Simulation summary

HSE06 ΔSCF on r²SCAN+rVV10 geometries predicts that a C atom (in C4H12N2Si; bonded to 3 H and N; one of 4 alike) of the adsorbed product of the step O-SiH(NMe2)2* + H → O-Si(NMe2)2* + H2 (earlier: SiH(NMe2)3 binds at O-H and loses NMe2 as HNMe2) on α-cristobalite SiO2(101) with 4.9 single silanols per nm² (coverage 0.61 per nm²) (remark: not checked against measurements; the product may have lower forms) has a ΔBE(C 1s) vs. C bonded to 3 H and N in SiH(NMe2)3(g) of 0.03 eV.